Simulation summary

We ran r2SCAN with HSE06 band edges on P incorporated on the O sublattice in m-ZrO2 (Wyckoff position 4e, coordinated by 3 Zr and 1 O at an average distance of 2.21 Å) (remark: this method missed its lab check) and found that its q_max (stable charge states) is 7 e.
We ran LAK on r2SCAN geometries on an O atom (bonded to 4 In; 3.62 Å from the defect) at an O vacancy (charge 0; the missing O was bonded to 4 In; nearest metals In at 2.0 Å, In at 2.1 Å, In at 2.5 Å, In at 2.7 Å and Ga at 3.4 Å) in amorphous indium gallium zinc oxide with an atomic ratio of In:Ga:Zn = 4:1:1 (remark: such values missed their lab check; a learned potential made the glass) and found that its electric quadrupole coupling constant C_Q of the O-17 nucleus is 2.14 MHz.